Computed values

[MGGAC] P2S3 (Pnma): effective mass of electrons = 0.45 m₀
[DFT (PBEsol)] LaYMn4Si4 (Cmmm): bulk modulus B = 132 GPa